Computed values

compound & space group & case & functional & E$_{vac}$ − E$_{CBM}$ [eV] \\
\hline
BaCa$_{3}$Se$_{4}$(110) slab & P4/mmm & 6.1-Å-thick slab & hybrid DFT (HSE06) & 1.80 \\